amorphous mixed oxide of indium, gallium and zinc in the atomic proportions 1:2:1, O atom (bonded to 1 In, 2 Ga and 1 Zn; 2.79 Å from the defect) at an O vacancy holding one H (charge +1; as H on metal; the missing O was bonded to 1 In and 2 Ga; nearest metals Ga at 1.8 Å, In at 2.3 Å, Zn at 2.8 Å, Zn at 2.8 Å and Zn at 3.1 Å) | r²SCAN (remark: not checked against measurements; a learned potential made the glass; without the cell's charged background, about 0.2 eV higher per unit of positive charge; with the core hole its sign may differ) | initial-state O 1s core-level binding energy shift relative to the O average in the defect-free film 0.63 eV | initial-state ΔBE(O 1s) vs. the same atom without the defect -0.07 eV
amorphous mixed oxide of indium, gallium and zinc in the atomic proportions 3:1:1, O atom (bonded to 1 In, 1 Ga and 1 Zn; 3.61 Å from the defect) at an O vacancy holding two H (charge 0; as two H on metals; the missing O was bonded to 2 In and 1 Ga; nearest metals In at 1.8 Å, Ga at 2.0 Å, In at 2.9 Å, Zn at 3.1 Å and In at 3.3 Å) | r²SCAN (remark: not checked against measurements; a learned potential made the glass; includes a lasting rearrangement of the glass; with the core hole its sign may differ) | initial-state O 1s core-level binding energy shift relative to the O average in the defect-free film 0.00 eV | initial-state ΔBE(O 1s) vs. the same atom without the defect -0.02 eV
InGaZnO4 (amorphous), O atom (bonded to 1 In, 1 Ga and 1 Zn; 2.69 Å from the defect) at an O vacancy (charge +2; the missing O was bonded to 3 In; nearest metals In at 2.1 Å, In at 2.2 Å, In at 2.4 Å, Ga at 3.2 Å and In at 3.3 Å) | r²SCAN (remark: not checked against measurements; a learned potential made the glass; without the cell's charged background, about 0.2 eV higher per unit of positive charge; with the core hole its sign may differ) | initial-state O 1s core-level binding energy shift relative to the O average in the defect-free film 0.53 eV | initial-state ΔBE(O 1s) vs. the same atom without the defect 0.67 eV
amorphous mixed oxide of indium, gallium and zinc in the atomic proportions 1:1:4, O atom (bonded to 1 In and 3 Zn; 3.38 Å from the defect) at interstitial H (charge +1; as a hydroxyl; nearest metals Zn at 2.4 Å, Zn at 2.4 Å, Zn at 2.4 Å, Zn at 2.6 Å and In at 2.7 Å) | r²SCAN (remark: not checked against measurements; a learned potential made the glass; includes a lasting rearrangement of the glass; without the cell's charged background, about 0.2 eV higher per unit of positive charge; with the core hole its sign may differ) | initial-state O 1s core-level binding energy shift relative to the O average in the defect-free film 0.49 eV | initial-state ΔBE(O 1s) vs. the same atom without the defect 0.25 eV
amorphous mixed oxide of indium, gallium and zinc in the atomic proportions 1:3:2, O atom (bonded to 3 Ga; 3.54 Å from the defect) at an O vacancy (charge +2; the missing O was bonded to 2 Ga and 1 Zn; nearest metals Ga at 1.9 Å, Zn at 2.1 Å, Ga at 2.6 Å, Ga at 3.2 Å and Zn at 3.3 Å) | r²SCAN (remark: not checked against measurements; a learned potential made the glass; without the cell's charged background, about 0.2 eV higher per unit of positive charge; with the core hole its sign may differ) | initial-state O 1s core-level binding energy shift relative to the O average in the defect-free film 0.16 eV | initial-state ΔBE(O 1s) vs. the same atom without the defect -0.47 eV
indium gallium oxide (amorphous, 1 In per 5 Ga), O atom (bonded to 2 In and 1 Ga; 2.83 Å from the defect) at interstitial H (charge -1; as H on metal; nearest metals Ga at 1.6 Å, Ga at 1.9 Å, Ga at 2.6 Å, Ga at 2.9 Å and Ga at 3.0 Å) | r²SCAN (remark: not checked against measurements; a learned potential made the glass; usually not the lowest form at this charge; without the cell's charged background, about 0.2 eV higher per unit of positive charge; with the core hole its sign may differ) | initial-state O 1s core-level binding energy shift relative to the O average in the defect-free film -0.91 eV | initial-state ΔBE(O 1s) vs. the same atom without the defect 0.00 eV
indium gallium oxide (amorphous, 2 In per 1 Ga), O atom (bonded to 1 In and 2 Ga; 2.71 Å from the defect) at an O vacancy holding one H (charge +1; as H on metal; the missing O was bonded to 1 In and 2 Ga; nearest metals In at 1.6 Å, Ga at 1.9 Å, Ga at 3.2 Å, In at 3.2 Å and Ga at 3.3 Å) | r²SCAN (remark: not checked against measurements; a learned potential made the glass; includes a lasting rearrangement of the glass; without the cell's charged background, about 0.2 eV higher per unit of positive charge; with the core hole its sign may differ) | initial-state O 1s core-level binding energy shift relative to the O average in the defect-free film -0.23 eV | initial-state ΔBE(O 1s) vs. the same atom without the defect -0.49 eV
indium zinc oxide (amorphous, 1 In per 2 Zn), O atom (bonded to 1 In and 4 Zn; to 4 Zn without the defect; 2.82 Å from the defect) at an O vacancy (charge 0; the missing O was bonded to 2 In and 2 Zn; nearest metals Zn at 2.1 Å, Zn at 2.2 Å, In at 2.3 Å, In at 2.6 Å and Zn at 3.3 Å) | r²SCAN (remark: not checked against measurements; a learned potential made the glass; with the core hole its sign may differ) | initial-state O 1s core-level binding energy shift relative to the O average in the defect-free film 0.19 eV | initial-state ΔBE(O 1s) vs. the same atom without the defect 0.27 eV
indium gallium oxide (amorphous, 1 In per 2 Ga), O atom (bonded to 3 Ga; 2.74 Å from the defect) at an O vacancy holding one H (charge -1; as H on metal; the missing O was bonded to 1 In and 2 Ga; nearest metals Ga at 1.8 Å, In at 2.1 Å, Ga at 2.4 Å, In at 3.0 Å and Ga at 3.6 Å) | r²SCAN (remark: not checked against measurements; a learned potential made the glass; it may ionize in a larger cell; metals trap two of the electrons, and in HSE06 such forms are almost never as stable as charge +1; without the cell's charged background, about 0.2 eV higher per unit of positive charge; with the core hole its sign may differ) | initial-state O 1s core-level binding energy shift relative to the O average in the defect-free film -0.25 eV | initial-state ΔBE(O 1s) vs. the same atom without the defect -0.11 eV
amorphous mixed oxide of indium, gallium and zinc in the atomic proportions 1:4:1, O atom (bonded to 2 In, 1 Ga and 1 Zn; 3.56 Å from the defect) at an O vacancy (charge 0; the missing O was bonded to 3 Ga; nearest metals Ga at 1.5 Å, Ga at 1.7 Å, Ga at 2.5 Å, Ga at 3.3 Å and Ga at 3.5 Å) | r²SCAN (remark: not checked against measurements; a learned potential made the glass; with the core hole its sign may differ) | initial-state O 1s core-level binding energy shift relative to the O average in the defect-free film 0.29 eV | initial-state ΔBE(O 1s) vs. the same atom without the defect -0.01 eV
amorphous mixed oxide of indium, gallium and zinc in the atomic proportions 1:3:6, O atom (bonded to 1 Ga and 2 Zn; 3.78 Å from the defect) at interstitial H (charge +1; as a hydroxyl; nearest metals Zn at 2.5 Å, Ga at 2.7 Å, In at 2.8 Å, Zn at 3.0 Å and Zn at 3.1 Å) | r²SCAN (remark: not checked against measurements; a learned potential made the glass; without the cell's charged background, about 0.2 eV higher per unit of positive charge; with the core hole its sign may differ) | initial-state O 1s core-level binding energy shift relative to the O average in the defect-free film -0.40 eV | initial-state ΔBE(O 1s) vs. the same atom without the defect -0.07 eV
indium gallium oxide (amorphous, 1 In per 1 Ga), O atom (bonded to 2 In and 1 Ga; to 3 In and 1 Ga without the defect; 2.87 Å from the defect) at an O vacancy with one H 3.3 Å away (charge -1; as H on metal; the missing O was bonded to 1 In and 2 Ga; the metals nearest to the vacant site are In at 1.5 Å, Ga at 1.7 Å, Ga at 2.7 Å, Ga at 3.5 Å and In at 3.7 Å) | r²SCAN (remark: not checked against measurements; a learned potential made the glass; metals trap two of the electrons, and in HSE06 such forms are almost never as stable as charge +1; without the cell's charged background, about 0.2 eV higher per unit of positive charge; with the core hole its sign may differ) | initial-state O 1s core-level binding energy shift relative to the O average in the defect-free film -0.55 eV | initial-state ΔBE(O 1s) vs. the same atom without the defect -0.21 eV
amorphous mixed oxide of indium, gallium and zinc in the atomic proportions 5:1:3, O atom (bonded to 1 In, 1 Ga and 2 Zn; 3.71 Å from the defect) at interstitial H (charge -1; as H on metal; nearest metals Zn at 1.7 Å, Zn at 1.9 Å, In at 2.3 Å, Ga at 2.4 Å and Zn at 3.1 Å) | r²SCAN (remark: not checked against measurements; a learned potential made the glass; usually not the lowest form at this charge; without the cell's charged background, about 0.2 eV higher per unit of positive charge; with the core hole its sign may differ) | initial-state O 1s core-level binding energy shift relative to the O average in the defect-free film 0.43 eV | initial-state ΔBE(O 1s) vs. the same atom without the defect 0.11 eV
amorphous mixed oxide of indium, gallium and zinc in the atomic proportions 5:1:6, O atom (bonded to 2 In and 3 Zn; 2.72 Å from the defect) at an O vacancy holding two H (charge +2; as one H on metal and a hydroxyl; the missing O was bonded to 1 In and 2 Zn; nearest metals Zn at 1.9 Å, Zn at 2.0 Å, In at 2.2 Å, Zn at 2.7 Å and Zn at 3.1 Å) | r²SCAN (remark: not checked against measurements; a learned potential made the glass; without the cell's charged background, about 0.2 eV higher per unit of positive charge; with the core hole its sign may differ) | initial-state O 1s core-level binding energy shift relative to the O average in the defect-free film 0.18 eV | initial-state ΔBE(O 1s) vs. the same atom without the defect 0.11 eV
amorphous mixed oxide of indium, gallium and zinc in the atomic proportions 3:2:1, O atom (bonded to 1 In and 2 Ga; to 2 In and 2 Ga without the defect; 3.22 Å from the defect) at interstitial H (charge -1; as a hydroxyl; nearest metals Ga at 2.4 Å, In at 2.8 Å, In at 3.0 Å, In at 3.2 Å and Ga at 3.2 Å) | r²SCAN (remark: not checked against measurements; a learned potential made the glass; it may ionize in a larger cell; metals trap two of the electrons, and in HSE06 such forms are almost never as stable as charge +1; includes a lasting rearrangement of the glass; without the cell's charged background, about 0.2 eV higher per unit of positive charge; with the core hole its sign may differ) | initial-state O 1s core-level binding energy shift relative to the O average in the defect-free film 0.22 eV | initial-state ΔBE(O 1s) vs. the same atom without the defect -0.48 eV
amorphous Ga-Zn oxide (Ga:Zn = 1:2), O atom (bonded to 2 Ga and 1 Zn; 2.52 Å from the defect) at an O vacancy holding two H (charge +2; as one H on metal and a hydroxyl; the missing O was bonded to 2 Ga and 1 Zn; nearest metals Ga at 1.9 Å, Ga at 1.9 Å, Ga at 2.9 Å, Zn at 3.0 Å and Zn at 3.3 Å) | r²SCAN (remark: not checked against measurements; a learned potential made the glass; without the cell's charged background, about 0.2 eV higher per unit of positive charge; with the core hole its sign may differ) | initial-state O 1s core-level binding energy shift relative to the O average in the defect-free film -0.06 eV | initial-state ΔBE(O 1s) vs. the same atom without the defect 0.01 eV